{"formula": "MgCoB", "sg": "P4/nmm", "xc": "DFT (LDA)", "energy of formation [eV/atom]": -0.18}
{"formula": "CuAu-type copper indium ditelluride", "xc": "DFT (LDA)", "remark": "doubtful: it includes the strain energy of another functional's geometry", "energy of formation [eV/atom]": -0.20, "observed": "CuInTe2 (I-42d): formation enthalpy = -107.1 kJ/mol"}
{"formula": "YAgCu", "sg": "I4mm", "xc": "PET-OMAD-S (machine-learned potential)", "energy of formation [eV/atom]": -0.22}
{"formula": "TiZrGe2Si2", "sg": "F222", "xc": "PET-MAD-S 1.6 (machine-learned potential)", "energy of formation [eV/atom]": -0.45}
{"formula": "K2NaLuF6", "sg": "I4/m", "xc": "DFT-HSE06", "energy of formation [eV/atom]": -3.44}
{"formula": "CdZn2S3", "sg": "P63mc", "xc": "DFT-r2SCAN", "energy of formation [eV/atom]": -0.91}
{"formula": "YScCu2Ga2", "sg": "P-3m1", "xc": "vdW-DF3-opt1", "energy of formation [eV/atom]": -0.57}
{"formula": "Ra2SrWO6", "sg": "C2/m", "xc": "DFT-PBEsol", "energy of formation [eV/atom]": -2.77}
{"formula": "ZrZn2Si", "sg": "P4/mmm", "xc": "AM05", "energy of formation [eV/atom]": -0.46}
{"formula": "Ni4AuIn3", "sg": "P4/mmm", "xc": "OFR2", "remark": "doubtful: it includes the strain energy of another functional's geometry", "energy of formation [eV/atom]": -0.11}
{"formula": "2-MnP4", "sg": "P-1", "xc": "MS0", "energy of formation [eV/atom]": -0.36}
{"formula": "La2Cr2O3Se2", "sg": "I4/mmm", "xc": "DFT-PBEsol", "remark": "not the ground state", "energy of formation [eV/atom]": -2.06}
{"formula": "Zr2Nb2CN", "sg": "P2/m", "xc": "DFT-PBEsol", "energy of formation [eV/atom]": -0.91}
{"formula": "CaAg4P2", "sg": "Cmmm", "xc": "PET-MAD-S 1.6 (machine-learned potential)", "energy of formation [eV/atom]": -0.36}
{"formula": "BiSF", "sg": "P6_3mc", "xc": "optPBE-vdW", "energy of formation [eV/atom]": -1.39}
{"formula": "SbTe5", "sg": "P2/m", "xc": "DFT-PBEsol", "energy of formation [eV/atom]": -0.02}
{"formula": "BaLaZn2Sn2", "sg": "P-3m1", "xc": "PET-OMat-S (machine-learned potential)", "energy of formation [eV/atom]": -0.59}
{"formula": "rhombohedral LaCuO3", "xc": "vdW-DF", "energy of formation [eV/atom]": -2.16}
{"formula": "CaZn2Se3", "sg": "P3m1", "xc": "optB86b-vdW", "energy of formation [eV/atom]": -0.97}
{"formula": "CaPtH2", "sg": "R-3m", "xc": "SCAN+rVV10", "energy of formation [eV/atom]": -0.67}
{"formula": "PdTeSe", "sg": "P21/m", "xc": "DFT-r2SCAN", "energy of formation [eV/atom]": -0.32}
{"formula": "In4AlN2As3", "sg": "R3m", "xc": "SevenNet-l3i5 (machine-learned potential)", "energy of formation [eV/atom]": -0.05}
{"formula": "CaAg2Te2", "sg": "P-3m1", "xc": "DFT-r2SCAN", "energy of formation [eV/atom]": -0.82}
{"formula": "Sc4AgAl3", "sg": "Pmmm", "xc": "DFT-HSE06", "energy of formation [eV/atom]": -0.45}